Calculated properties

post-perovskite magnesium metagermanate, substitutional ruthenium impurity at the germanium site (RuGe), substitution level 1/6; PBEsol+U+SOC; calculated energy gap between occupied and unoccupied states 0.348 eV